Calculated properties

compound	system	theory	remark	Maxwellian electron-impact ionization rate coefficient at T_e = 2 eV [m³/s]	Maxwellian electron-impact ionization rate coefficient at T_e = 3 eV [m³/s]	Maxwellian electron-impact ionization rate coefficient at T_e = 5 eV [m³/s]	Maxwellian electron-impact ionization rate coefficient at T_e = 10 eV [m³/s]
gaseous C4F10	name: decafluorobutane	binary-encounter-Bethe (BEB) theory on Hartree-Fock orbitals with an ωB97M-V threshold	not checked against measurements; its ionization threshold is unsure	1.5e-17	2.7e-16	3.9e-15	4.1e-14
gaseous TeBr	name: tellurium monobromide	binary-encounter-Bethe (BEB) theory on Hartree-Fock orbitals with an ωB97M-V threshold	not checked against measurements	5.7e-16	3.8e-15	2e-14	8.4e-14
gaseous ZnEt(iBu)	name: ethyl(isobutyl)zinc	binary-encounter-Bethe (BEB) theory on Hartree-Fock orbitals with an ωB97M-V threshold	not checked against measurements	4.8e-16	3.7e-15	2.4e-14	1.3e-13
gaseous InCl(OEt)	name: chloro(ethoxo)indium	binary-encounter-Bethe (BEB) theory on Hartree-Fock orbitals with an ωB97M-V threshold	not checked against measurements	3.2e-16	2.6e-15	1.7e-14	9e-14
gaseous AsHF	name: fluorohydridoarsenic	binary-encounter-Bethe (BEB) theory on Hartree-Fock orbitals with an ωB97M-V threshold	not checked against measurements	1.7e-16	1.2e-15	7.1e-15	3.5e-14
gaseous Fe(CO)2	name: dicarbonyliron	binary-encounter-Bethe (BEB) theory on Hartree-Fock orbitals with an ωB97M-V threshold	not checked against measurements; Hartree-Fock's electronic state may differ from DFT's	6.8e-16	3.1e-15	1.3e-14	5.8e-14
gaseous NiBr	name: nickel monobromide	binary-encounter-Bethe (BEB) theory on Hartree-Fock orbitals with an ωB97M-V threshold	not checked against measurements; Hartree-Fock's electronic state may differ from DFT's	5.2e-16	3.3e-15	1.6e-14	6.8e-14
gaseous BCl3	name: boron trichloride	binary-encounter-Bethe (BEB) theory on Hartree-Fock orbitals with an ωB97M-V threshold	not checked against measurements	1.2e-16	1.3e-15	1.1e-14	6.6e-14
gaseous SiHF3	name: trifluorosilane	binary-encounter-Bethe (BEB) theory on Hartree-Fock orbitals with an ωB97M-V threshold	not checked against measurements	9.1e-18	1.7e-16	2.1e-15	1.9e-14
gaseous Ti(NMe2)2	name: bis(dimethylamido)titanium	binary-encounter-Bethe (BEB) theory on Hartree-Fock orbitals with an ωB97M-V threshold	not checked against measurements; Hartree-Fock's electronic state may differ from DFT's	1.4e-15	7e-15	3.3e-14	1.5e-13
gaseous IrCl(OH)	name: chloro(hydroxo)iridium	binary-encounter-Bethe (BEB) theory on Hartree-Fock orbitals with an ωB97M-V threshold	not checked against measurements; its ionization threshold is unsure; Hartree-Fock's electronic state may differ from DFT's	1.6e-16	1.5e-15	1.1e-14	6.2e-14
gaseous TiCl4(PMe3)	name: tetrachloro(trimethylphosphine)titanium	binary-encounter-Bethe (BEB) theory on Hartree-Fock orbitals with an ωB97M-V threshold	not checked against measurements; Hartree-Fock's electronic state may differ from DFT's	4.7e-16	4.3e-15	3.1e-14	1.8e-13
gaseous SiCl3(NEt2)	name: trichloro(diethylamino)silane	binary-encounter-Bethe (BEB) theory on Hartree-Fock orbitals with an ωB97M-V threshold	not checked against measurements	3.8e-16	3.5e-15	2.6e-14	1.5e-13
gaseous Ir(Me-amd)(C2H4)	name: (N,N'-dimethylacetamidinato)(ethylene)iridium	binary-encounter-Bethe (BEB) theory on Hartree-Fock orbitals with an ωB97M-V threshold	not checked against measurements; Hartree-Fock's electronic state may differ from DFT's	1.8e-15	9.4e-15	4.6e-14	2e-13
gaseous Et2O	name: diethyl ether	binary-encounter-Bethe (BEB) theory on Hartree-Fock orbitals with an ωB97M-V threshold	not checked against measurements	1.8e-16	1.6e-15	1.2e-14	7.4e-14
gaseous Sr(allyl)2	name: bis(allyl)strontium	binary-encounter-Bethe (BEB) theory on Hartree-Fock orbitals with an ωB97M-V threshold	not checked against measurements	2e-15	9.8e-15	4.2e-14	1.7e-13
gaseous CrF5	name: chromium pentafluoride	binary-encounter-Bethe (BEB) theory on Hartree-Fock orbitals with an ωB97M-V threshold	not checked against measurements; Hartree-Fock's electronic state may differ from DFT's	1.2e-17	2.1e-16	2.7e-15	2.5e-14
gaseous MoCpMe	name: (cyclopentadienyl)(methyl)molybdenum	binary-encounter-Bethe (BEB) theory on Hartree-Fock orbitals with an ωB97M-V threshold	not checked against measurements; Hartree-Fock's electronic state may differ from DFT's	1.4e-15	7.4e-15	3.6e-14	1.6e-13
gaseous PhSH	name: benzenethiol	binary-encounter-Bethe (BEB) theory on Hartree-Fock orbitals with an ωB97M-V threshold	not checked against measurements	6.9e-16	4.5e-15	2.5e-14	1.2e-13
gaseous CoI(CO)	name: carbonyliodocobalt	binary-encounter-Bethe (BEB) theory on Hartree-Fock orbitals with an ωB97M-V threshold	not checked against measurements; its ionization threshold is unsure; Hartree-Fock's electronic state may differ from DFT's	4.7e-16	3.3e-15	1.8e-14	8.3e-14
gaseous Si(O)MeF	name: fluoro(methyl)oxosilicon	binary-encounter-Bethe (BEB) theory on Hartree-Fock orbitals with an ωB97M-V threshold	not checked against measurements	1e-16	9.9e-16	7.5e-15	4.5e-14
gaseous AlH2Cl	name: chlorodihydridoaluminium	binary-encounter-Bethe (BEB) theory on Hartree-Fock orbitals with an ωB97M-V threshold	not checked against measurements	1.3e-16	1.3e-15	9.8e-15	5.2e-14
gaseous MeNH2	name: methylamine	binary-encounter-Bethe (BEB) theory on Hartree-Fock orbitals with an ωB97M-V threshold	not checked against measurements	1.4e-16	1e-15	6.8e-15	3.7e-14
gaseous EtCpH	name: 1-ethylcyclopentadiene	binary-encounter-Bethe (BEB) theory on Hartree-Fock orbitals with an ωB97M-V threshold	not checked against measurements	6e-16	3.9e-15	2.2e-14	1.1e-13